DFT results

Task: estimate the r2SCAN+rVV10 result for initially clean Au(111) after adsorption of 20.6 O atoms per nm² (0.87 nm² cell) (remark: a rebuilt layer, which a real surface needn't reach; from a provisional projection).
Answer: mean ICOHP of the intact back bonds to Au before the modification (lifted surface Au bonded to 3 O of the added atoms) -0.74 eV and mean ICOHP of the intact back bonds to Au after the modification (lifted surface Au bonded to 3 O of the added atoms) -0.45 eV